First-principles data

compound & symmetry & system & method & remark & result \\
\hline
Li$_{2}$PtH$_{6}$ & Fm-3m & In$_\text{Pt}$, 1 in every 8 substituted & DFT-LDA & - & total spin moment m$_{s}$ of the cell 1 μB; maximum atom-resolved spin moment 0.042 μB \\
Na2ScTlCl6 & R3 & neutral Cl interstitial, 40-atom cell & r²SCAN+rVV10 & - & total spin moment m$_{s}$ of the cell 1 μB; maximum atom-resolved spin moment 0.264 μB \\
Ba$_{3}$Gd$_{4}$O$_{9}$ & R3 & V$_\text{Gd}^{0}$ (site 3 of 4), 32-site supercell & DFT (PBEsol) & - & total spin moment m$_{s}$ of the cell 46 μB; maximum atom-resolved spin moment 6.835 μB \\
anticotunnite Li$_{2}$O & - & P$_\text{O}$, x_P = 12.5% & DFT (PBEsol) & doubtful: the cell isn't fully relaxed & total spin moment m$_{s}$ of the cell 0.941 μB; maximum atom-resolved spin moment 0.384 μB \\
CaSn$_{2}$S$_{5}$ & Pmmn & V$_\text{Ca}^{0}$, 32-site supercell & TM & - & total spin moment m$_{s}$ of the cell 2 μB; maximum atom-resolved spin moment 0.285 μB \\
enargite-type Cu$_{3}$PS$_{4}$ & - & Cr$_\text{Cu}$ (site 1 of 2), x_Cr = 8.33% & DFT (PBEsol) & - & total spin moment m$_{s}$ of the cell 5 μB; maximum atom-resolved spin moment 3.516 μB \\
K$_{2}$Mn$_{3}$S$_{4}$ & P2/c & V$_\text{S}^{0}$ (site 2 of 2), 36-site supercell & r2SCAN meta-GGA & not the ground state & total spin moment m$_{s}$ of the cell 60 μB; maximum atom-resolved spin moment 4.475 μB \\
MgCd2HgTe4 & I-42m & Ga substituting for Hg, 1 in 4 & MS0 & doubtful: the moment doesn't fit the electron count, so bands are partly filled on this k-mesh & total spin moment m$_{s}$ of the cell 0.505 μB; maximum atom-resolved spin moment 0.124 μB \\
BaGaTaO5 & C2/c & Cd substituting for Ga, 1 in 4 & r2SCAN meta-GGA & - & total spin moment m$_{s}$ of the cell 1 μB; maximum atom-resolved spin moment 0.185 μB \\
cubic ZnS & - & Rh$_\text{Zn}$, x_Rh = 12.5% & r2SCAN meta-GGA & - & total spin moment m$_{s}$ of the cell 3 μB; maximum atom-resolved spin moment 1.749 μB \\
BaTiO$_{3}$ & Amm2 & Au$_\text{Ti}$, 1 in every 6 substituted & LMBJ & - & total spin moment m$_{s}$ of the cell 1 μB; maximum atom-resolved spin moment 0.369 μB \\
SnGeSSe$_{3}$ & P3m1 & Sb$_\text{Ge}$ (next to 6 Se), 1 in every 6 substituted & r²SCAN+rVV10 & doubtful & total spin moment m$_{s}$ of the cell 0.261 μB; maximum atom-resolved spin moment 0.026 μB \\
SiO$_{2}$ & P-1 & Mg$_\text{Si}$ (site 2 of 2), 1 in every 12 substituted & PBEsol+SOC & - & total spin moment m$_{s}$ of the cell 2 μB; maximum atom-resolved spin moment 0.423 μB; largest single-atom μ$_{orb}$ (magnitude) 0.003 μB \\
YTlSSe & P6$_{3}$mc & P$_\text{Se}$, 1 in every 8 substituted & r2SCAN meta-GGA & doubtful: the moment doesn't fit the electron count, so bands are partly filled on this k-mesh & total spin moment m$_{s}$ of the cell 0.562 μB; maximum atom-resolved spin moment 0.190 μB \\
stannite Cu$_{2}$CdSiTe$_{4}$ & - & Co$_\text{Cu}$, 1 in every 8 substituted & r2SCAN meta-GGA & - & total spin moment m$_{s}$ of the cell 2.008 μB; maximum atom-resolved spin moment 1.915 μB \\
FeVO4 & I-4m2 & F substituting for O, 1 in 16 & r2SCAN meta-GGA & doubtful: the moment doesn't fit the electron count, so bands are partly filled on this k-mesh & total spin moment m$_{s}$ of the cell 0.776 μB; maximum atom-resolved spin moment 3.765 μB \\